DFT results

Within r2SCAN meta-GGA, AgAl5Se8 (space group P-42m) is found to have an E_f of -0.92 eV atom⁻¹.
SrV2(PO4)2F2 (space group P1) was studied in r²SCAN+U, where its E_f equals -2.88 eV atom⁻¹.
Within r²SCAN+rVV10, Laves phase KBi2 is found to have an E_f of -0.36 eV atom⁻¹.
AcH2 (space group Fm-3m) was studied in r2SCAN meta-GGA, where its E_f equals -0.69 eV atom⁻¹.
Within r²SCAN+rVV10, Y3GaO6 (space group Cmc21) is found to have an E_f of -3.51 eV atom⁻¹.
Nb4NiBi2 (space group I4/mcm) was studied in revTPSS, where its E_f equals -0.10 eV atom⁻¹.
Within r²SCAN+U, TlFeMo2O8 (space group Pnma) is found to have an E_f of -1.80 eV atom⁻¹.
Within r2SCAN meta-GGA, Zr2AlSi2 (space group P4/mbm) is found to have an E_f of -0.69 eV atom⁻¹.
Within r2SCAN meta-GGA, LaRhCu (space group Imma) is found to have an E_f of -0.50 eV atom⁻¹.
Within r2SCAN meta-GGA, Si2BP (space group R3m) is found to have an E_f of 0.04 eV atom⁻¹.
In5Bi3 (space group I4/mcm) was studied in r2SCAN meta-GGA, where its E_f equals 0.04 eV atom⁻¹.
FeCo7 (space group Im-3m) was studied in r2SCAN meta-GGA, where its E_f equals -0.05 eV atom⁻¹.
Within r2SCAN meta-GGA, Sc4ZrN4 (space group R-3m) is found to have an E_f of -1.90 eV atom⁻¹.
Within r²SCAN+rVV10, Er4O4S3 (space group Amm2) is found to have an E_f of -3.28 eV atom⁻¹.
Within r2SCAN meta-GGA, IrPdB (space group Fdd2) is found to have an E_f of -0.31 eV atom⁻¹.
Zr2PbSi3 (space group Pmmn) was studied in r2SCAN meta-GGA, where its E_f equals -0.36 eV atom⁻¹.
Within r2SCAN meta-GGA, Cu6TaNbSe8 (space group F-43m) is found to have an E_f of -0.60 eV atom⁻¹.
Sr2SeS (space group R-3m) was studied in HSE06 hybrid DFT, where its E_f equals -2.29 eV atom⁻¹.
Within r2SCAN meta-GGA, CaSc2S4 (space group Pnma) is found to have an E_f of -2.28 eV atom⁻¹.
Cu2TiSe3 (space group C2/m) was studied in r²SCAN+rVV10, where its E_f equals -0.76 eV atom⁻¹.
Rb2HgSnTe4 (space group I-42m) was studied in HSEsol, where its E_f equals -0.67 eV atom⁻¹.
CuSn2Sb3 (space group Cc) was studied in r2SCAN meta-GGA, where its E_f equals 0.01 eV atom⁻¹.
Within r2SCAN meta-GGA, HoCd3Pb (space group Imma) is found to have an E_f of -0.27 eV atom⁻¹.
Within r2SCAN meta-GGA, schafarzikite-type CoSb2O4 is found to have an E_f of -1.34 eV atom⁻¹.
Within revTPSS, Sc7Pd2Te2 (space group Imm2) is found to have an E_f of -0.80 eV atom⁻¹.
Within r2SCAN meta-GGA, Ca2AlTiO5 (space group Ima2) is found to have an E_f of -3.26 eV atom⁻¹.
Within r2SCAN meta-GGA, Hf3CSb (space group Cmcm) is found to have an E_f of -0.79 eV atom⁻¹.
Within vdW-DF-cx, Li2WS4 (space group P-42m) is found to have an E_f of -0.81 eV atom⁻¹.
Hg4In5Te (space group R-3m) was studied in r²SCAN+rVV10, where its E_f equals -0.09 eV atom⁻¹.
MgBe2Te3 (space group Cmc21) was studied in r²SCAN+rVV10, where its E_f equals -0.62 eV atom⁻¹.
Within r2SCAN meta-GGA, EuCuTeF (space group P4/nmm) is found to have an E_f of -2.06 eV atom⁻¹.
Within r²SCAN+D4, Li2ZrF6 (space group P-31m) is found to have an E_f of -3.71 eV atom⁻¹.